First-principles data

- isolated slab with 7 metal-atom layers built from bulk P21/c HfO2 in the (001) orientation, nothing adsorbed on either face: LDA on r2SCAN+rVV10 geometries (remark: not checked against measurements) surface energy (mean of both faces) 1.99 J m-2, total energy relative to the bulk m-phase (P21/c) 468.2 meV per cation, magnitude of the vacuum potential step across the slab 0.02 eV
- ZrSi2 in Cmcm, #63, (131) face, outer planes as cut: Si2/ZrSi/Si/Zr at depths of 0.0/0.2/2.1/2.2 Å, axes: 3.7 × 14.8 × 3.7 Å: RPBE//rev-vdW-DF2 (remark: not checked against measurements) surface energy (at mid-range chemical potentials) 1.81 J m-2
- isolated TiO2(100) slab of 5 cation planes built from the α-PbO2-like Pbcn phase, indices in the a, b, c = 4.5, 5.5, 4.9 Å setting, adsorbate-free: r2SCAN+rVV10 (remark: not checked against measurements) surface energy (mean of both faces) 1.72 J m-2, magnitude of the vacuum potential step across the slab 0.00 eV
- free-standing (201) slab of antipolar orthorhombic (Pbca) Hf0.5Zr0.5O2 with 8 cation layers, hkl relative to a 10.0 Å × 5.2 Å × 5.1 Å cell, alternating Hf and Zr cation planes, unpassivated: r2SCAN+rVV10 (remark: not checked against measurements) surface energy (mean of both faces) 1.88 J m-2, total energy relative to the bulk m-phase (P21/c) 568.1 meV per cation, polymorph energy of the bulk from which the slab was cut, measured from the monoclinic (P21/c) bulk 21.6 meV per cation, magnitude of the vacuum potential step across the slab 0.01 eV
- isolated slab with 4 metal-atom layers built from bulk ferroelectric Pca21 ZrO2 in the (010) orientation, bulk P along [001], H2O surface density of 2 per 27 Å² on each of the two faces: LDA on r2SCAN+rVV10 geometries (remark: the same calculation in r2SCAN+rVV10 missed its lab check; it may have no barrier to the lower form; only metastable) surface energy (mean of both faces, relative to the crystal and free H2O at 0 K) -0.46 J m-2, reaction energy per H2O taken up by the bare film (negative if exothermic) -1.980 eV
- MoSi2, (2 2 -1) surface, C11b structure, unreconstructed, vicinal to (110), lowest-energy edge termination in PBEsol at midway chemical potentials, whose least coordinated atom is Si with 5 neighbours, with 1 more Si atom per period than the crystal and its terraces would have: LDA on rescaled PBEsol geometries (remark: not checked against measurements) surface energy (chemical potentials midway between the pure elements' limits) 2.52 J m-2
- CoSi2 in Fm-3m, #225, (210) face, outer planes as cut: Si2/Co/Si2/Co at depths of 0.0/0.6/1.2/1.8 Å: r2SCAN+rVV10//rev-vdW-DF2 (remark: not checked against measurements) surface energy (at mid-range chemical potentials) 2.24 J m-2
- (001) slab in vacuum with 5 cation layers cleaved from bulk θ-Al2O3 (space group C2/m), indices in the a, b, c = 11.8, 2.9, 5.6 Å setting, adsorbate-free: LDA on r2SCAN+rVV10 geometries (remark: not checked against measurements) surface energy (mean of both faces) 2.27 J m-2, energy relative to the bulk α (corundum, R-3c) phase 612.0 meV per cation, energy of the crystal that it was cut from relative to the bulk α (corundum, R-3c) phase 127.8 meV per cation, magnitude of the vacuum potential step across the slab 0.32 eV